DFT results

According to r²SCAN+D3(BJ), ordered AlClI1.5Br0.5 in P1 has an E_form of -1.30 eV/atom.
According to PBEsol, Mn3Pb in Cmcm has an E_form of 0.42 eV/atom.
At the PBEsol level, Li2Be2PBi in P4mm shows an E_form of -0.26 eV/atom.
According to MACE-MPA-0 (machine-learned potential), Pb6S2Se3Te in P2/m has an E_form of -0.53 eV/atom.
At the PBEsol level, Cs2KZrOH5 in I4mm shows an E_form of -0.68 eV/atom.
According to PET-MAD-S 1.6+D3(BJ) (machine-learned potential), KGeP in P3m1 has an E_form of -0.41 eV/atom.
According to PBEsol, Ti3VC2Ge2 in P3m1 has an E_form of -0.83 eV/atom.
According to PBEsol, Ti4CoPd in P4/mmm has an E_form of -0.38 eV/atom.
According to PET-OMat-S+D3(BJ) (machine-learned potential), NaBeAs in P4/nmm has an E_form of -0.39 eV/atom.
According to TM, ScZr4 in I4/m has an E_form of 0.04 eV/atom.
According to HSE06, HfV3CN3 in Amm2 (remark: doubtful: it includes the strain energy of another functional's geometry) has an E_form of -1.07 eV/atom.
At the MACE-MPA-0 (machine-learned potential) level, EuCuCoP2 in I-4m2 shows an E_form of -0.73 eV/atom.
At the PET-MAD-S 1.6 (machine-learned potential) level, RbYF4 in P4/mmm shows an E_form of -4.01 eV/atom.
At the SevenNet-l3i5 (machine-learned potential) level, W2Ti2Ge3Si5 in P4mm shows an E_form of -0.27 eV/atom.
At the HSE06 level, ordered Sc0.2Al0.8N in I4/m shows an E_form of -1.42 eV/atom.
At the r2SCAN level, In2AlPSb2 in I-4m2 shows an E_form of -0.26 eV/atom.
According to PBEsol, Au6InSn in Fm-3m has an E_form of -0.07 eV/atom.
According to HSE06, YNiIn2 in Cmcm has an E_form of -0.56 eV/atom.
According to WC, HfTi3C4 in Pm-3m (remark: doubtful: it includes the strain energy of another functional's geometry) has an E_form of -0.96 eV/atom.
At the optPBE-vdW level, SiGeSe4O12 in P-1 shows an E_form of -1.31 eV/atom.
According to PET-MAD-S 1.6 (machine-learned potential), PtPd2In in P4/mmm has an E_form of -0.49 eV/atom.
At the OFR2 level, TiCoNiAl in F-43m shows an E_form of -0.61 eV/atom.
According to PBEsol, BaYPd2Ga2 in P-3m1 has an E_form of -0.76 eV/atom.
According to MACE-MPA-0 (machine-learned potential), Sc4GaC2Sb in P-6m2 has an E_form of -0.68 eV/atom.